Crystal; Space group; System; Method; Remark; Result
ZrTiPd14; P4/mmm; -; HISS; -; density of states within about 0.4 eV of the Fermi level 0.456 states/eV per atom
alpha-lead(IV) oxide; -; Se(Pb), site fraction 1/8; DFT (PBEsol); -; substitution energy 1.09 eV
monoclinic Co8RhTi3; P2/m; -; DFT (r2SCAN); doubtful: two programs disagree under PBEsol; net magnetic moment 0.71 μB per atom
antiperovskite Ca3OSn; -; Bi(Sn), site fraction 1/8; vdW-DF-cx; doubtful; "net spin moment of the cell 0.233 μB; largest spin moment on one atom 0.014 μB"
trigonal Pt5Se8Te2; P-3m1; Pt(i)^{0}, calculated in a cell of 45 atoms; rVV10; -; density of states within about 0.4 eV of the Fermi level 0.367 states/eV per atom
monoclinic Ge2SnTe6 (110) surface; C2/c; 8.7 Å slab; DFT (r2SCAN); -; "mean distance to the nearest neighbour 2.630 Å; distance between the film's outermost nuclei 8.285 Å; shortest distance between two atoms 2.500 Å"
cubic Co4GaSe8 (001) surface; F-43m; 15.0 Å slab; HSEsol; -; work function 5.77 eV
orthorhombic LiRbSTeZn; C222_1; -; MACE-MPA-0 (machine-learned potential); -; formation energy -0.99 eV per atom
rhombohedral CdCl6Sn; R-3; -; BEEF-vdW; doubtful; hole mass (harmonic mean over directions) 2.306 m_e
InAl2As3; Pmn21; -; r2SCAN+rVV10; -; hole mass (harmonic mean over directions) 0.357 m_e
KBr3; R-3m; neutral Br vacancy (2-fold site), 32-atom cell, Br-rich; r2SCAN+D4; doubtful: it includes the strain energy of another functional's geometry; formation energy 1.53 eV
LaScNiS3; P21/m; (010) surface, 5.6 Å film; DFT (r2SCAN); -; surface energy 1.09 J/m²
cubic CuInNbRh (110) surface; F-43m; 11.1 Å slab; DFT (PBEsol); -; work function 4.47 eV
monoclinic N2OZr2 (100) surface; C2/m; 15.6 Å slab; hybrid DFT (HSE06); -; ionization potential 4.31 eV
monoclinic GeN4Si2; P2_1/m; -; WC; doubtful: it includes the strain energy of another functional's geometry; formation energy -0.80 eV per atom
trigonal AlSi2Y (10-11) surface; P-3m1; 6.7 Å slab; DFT (r2SCAN); -; "mean distance to the nearest neighbour 2.543 Å; distance between the film's outermost nuclei 6.214 Å; shortest distance between two atoms 2.306 Å"